Simulation summary

At the rev-vdW-DF2//r2SCAN+rVV10 level, HNMe2 adsorbed on fluorinated anatase TiO2(101), with 5.2 terminal F and 5.2 bridging F per nm² (molecular adsorption, coverage 0.86 nm⁻²) (remark: not checked against measurements) shows an adsorption energy E_ads (negative = exothermic) of -0.76 eV.
According to DD-r2SCAN, substitutional C on the O site complexed with substitutional C on the O site in monoclinic zirconium dioxide (space group P2_1/c) (lowest-energy structure taken separately for each charge) (remark: the supercell may bias an open shell's anisotropy; not checked against measurements) has a linear strain dependence of the formation energy under in-plane biaxial tension on (001), defect charge +1, Fermi level pinned at the valence band edge of -60 meV/% and a dE_f/dε (uniaxial stress ∥ [100], tensile ε > 0, q = +1, E_F = E_VBM) of -32 meV/%.
According to RPBE//rev-vdW-DF2, the dissociation of adsorbed SiH2F2 into adsorbed SiHF2 and H on the Co/Si-terminated CoSi(100) surface (remark: not checked against measurements) has an energy of reaction with all species adsorbed separately of -0.04 eV.
According to HSE06-D3(BJ)//r2SCAN+rVV10, the reaction Mg* + F* + Ga(NMe2)3(g) → Mg(NMe2)* + GaF(NMe2)2(g) at a top Mg atom (originally bonded to 5 F) on MgF2(110) facet (surface unit cell of 1.58 nm²) (remark: not checked against measurements) has a reaction energy of the ligand's uptake of 1.70 eV.
At the DFT (r2SCAN) level, tetragonal P42/nmc ZrO2 with Sc substituting 3.12% of the cation sites and F substituting 1.56% of the anion sites (fully relaxed Zr31ScO63F supercell, one special quasi-random structure) (remark: not checked against measurements) shows a one third of the trace of the optical dielectric tensor of 5.03.
According to r2SCAN+rVV10, SiMe3Cl adsorbed on amorphous SiO2 with 4.1 F per nm² (molecular adsorption, coverage 0.69 nm⁻²) (remark: one small patch, and a learned potential made the glass; the surface is metastable, as it has a lower form) has a net QTAIM charge of the adsorbate of 0.03 e and an adsorption-induced vacuum level shift of -0.37 eV.
At the ωB97M-V without VV10//ωB97X-D3(BJ) level, gaseous As(tBu)Cl2 (name: (tert-butyl)dichloroarsine) shows a dipole moment of 2.97 D.
At the LAK on r2SCAN geometries level, a Zn atom (bonded to 4 O; to 5 O without the defect; 2.80 Å from the defect) at an O vacancy holding one H (charge +1; as H on metal; the missing O was bonded to 1 In, 1 Ga and 2 Zn; nearest metals Ga at 1.9 Å, In at 2.3 Å, Zn at 2.6 Å, Zn at 3.1 Å and In at 3.6 Å) in am-InGaZnO4 (remark: such values missed their lab check; a learned potential made the glass; includes a lasting rearrangement of the glass) shows a ⁶⁷Zn C_Q of 30.0 MHz.
At the ωB97M-V/SMD//B3LYP-D4 with no outer waters level, the aqueous conversion of [Fe(C3H3O4)(H2O)5]²⁺ (octahedral, sextet, ligand bound by 1 carboxyl O, protonated at carboxyl O) to [Fe(C3H3O4)(H2O)4]²⁺ (octahedral, sextet, ligand bound by 2 carboxyl O, protonated at carboxyl O) (balanced by liquid water; ligand, in any protonation state: malonate) (remark: not checked against measurements) shows a ΔG°(25 °C) of -0.6 kJ mol⁻¹.
At the PBE0-D3(BJ)/SMD//B3LYP-D4 with no outer waters level, the aqueous equilibrium [VCl5(H2O)] + Cl⁻ ⇌ [VCl6]⁻ + H2O (remark: the same calculation in ωB97M-V/SMD missed its lab check; the method's mean absolute error on like measurements is 8.8 log units) shows a log10 of the association constant at 25 °C of 9.0.
At the RPBE//r2SCAN+rVV10 level, the reaction C4H7O2* → C4H7O* + O* at a full inhibitor layer of butanoic acid (bound by nPrCOOH → C4H7O2* + ½ H2; 6.3 per nm²) on bare Ru(0001) (1.57 nm² cell) (remark: r2SCAN+rVV10 missed its lab check on layers' densities and losses; the products may lie far above their lowest places) shows a ΔE_r (products adsorbed on the surface) of 0.79 eV.
At the PBE0-D3(BJ)//ωB97X-D3(BJ) level, gaseous AlF(OH)2 (name: fluorodihydroxoaluminium) (remark: not checked against measurements) shows a vertical ionization energy of 11.85 eV, an adiabatic ionization energy (AIE) of 11.17 eV, an adiabatic electron affinity (AEA) of 0.40 eV and an anion VDE of 1.41 eV.